First-principles data

When ordered Mg0.25Cd0.25Zn0.5Te (space group P3m1, no. 156) is calculated with DFT-PBE, the effective mass of electrons is 0.09 m0. We ran PBE+D3 on In2Al5P7 (space group I-4m2) and found that its directionally averaged hole effective mass (harmonic mean) is 0.327 m0.